First-principles data

crystal & symmetry & case & functional & perpendicular strain ε_⊥ along the (0001) normal [%] \\
\hline
LaCoO3 & #167 & ε_biax = +0.5% in the (0001) plane & r²SCAN & -0.392 \\